First-principles data

We ran r²SCAN on Hg2Ge2AsP3 (C2, No. 5) and found that its u_rms(Hg) along a at 298 K is 0.142 angstrom, its rms displacement of Hg along the b axis at 298 K is 0.138 angstrom, its √⟨u_c²⟩ of Hg at 298 K is 0.133 angstrom, its u_rms(Ge) along a at 298 K is 0.088 angstrom, its rms displacement of Ge along the b axis at 298 K is 0.090 angstrom and its √⟨u_c²⟩ of Ge at 298 K is 0.089 angstrom.
We ran r2SCAN+rVV10 on C31H24N9O (P1, No. 1) and found that its first-neighbor distance r(C–H) is 1.08 angstrom, its first-neighbor distance r(C–N) is 1.16 angstrom, its shortest C–C distance is 1.36 angstrom and its first-neighbor distance r(C–O) is 1.42 angstrom.
We ran r2SCAN+rVV10 on Tl(0001) on NbC(001) (rock salt structure) and found that its angle of contact is 23 deg.
We ran r²SCAN on Cu2SO4 (C2/c) (at 300 K) and found that its median lifetime of the phonons responsible for heat conduction along the easiest heat-flow direction is 1.6 ps.